Simulation summary

SrMg4 in Fmmm was studied in optB86b-vdW, where its mean density of states in a window of roughly ±0.4 eV centred on E_F equals 0.647 states/eV per atom.

NbAl3 in No. 166 was studied in BEEF-vdW, where its mean density of states in a window of roughly ±0.4 eV centred on E_F equals 0.553 states/eV per atom.